Computed values

When a complex of the H interstitial and the H interstitial in monoclinic zirconia (No. 14) (charge -1, spin 1/2, about C1 symmetry, nucleus: Zr with 7 O at 2.04 to 2.31 Å, 4.01 Å from the atom with the most spin) is calculated with r²SCAN on HSE06 geometries (remark: hardly checked against measurements for such a metal; this charge is never the stable one; much of the isotropic part may be the PAW potential's error; the isotropic part is numerically unsure by about 3 MHz; the orbital term is left out, and may be large; the isotropic part lacks core polarization; in a test radical the isotropic part was over 25% off the all-electron value), the isotropic ⁹¹Zr HFCC is 5.29 MHz.

When La on Hf's site in HfZrO4 (Pc) (polar orthorhombic phase, Hf and Zr in alternate (001) planes, charge 0, spin 1/2, about C1 symmetry, nucleus: Zr with 7 O at 2.03 to 2.27 Å, 2.27 Å from the atom with the most spin) is calculated with PBEsol on HSE06 geometries (remark: a lower, rearranged state exists; the defect's images may have set the spin's place; the isotropic part is numerically unsure by about 3 MHz; the isotropic part lacks core polarization), the isotropic ⁹¹Zr HFCC is 4.13 MHz.